Computed values

When the recoil ejection of HfCl2 from the surface of rearranged form of bare monoclinic HfO2(001), then modified (O replaced by 2 Cl: 5.7 per nm²) (kick along the outward normal to the group HfCl2 as a whole, which has 1 Hf-O and 2 Hf-Cl bonds to the surface and whose Hf lies 1.98 Å below the highest atom, 1.06 nm² cell at 0 K, one trajectory after a recoil of 3.963 eV, the departing fragment being the kicked atoms with any ligands that hung on them, less any that have broken away) is calculated with r2SCAN molecular dynamics (remark: may be off, as the trajectory didn't conserve energy well), the rise of the departing fragment (at 32.04 fs) is 0.52 Å, the rise of the departing fragment (at 77.04 fs) is 1.01 Å, the rise of the departing fragment (at 155.04 fs) is 1.52 Å, the rise of the departing fragment (at 248.04 fs) is 2.01 Å, the rise of the departing fragment (at 353.03 fs) is 2.51 Å and the rise of the departing fragment (at 485.03 fs) is 3.01 Å.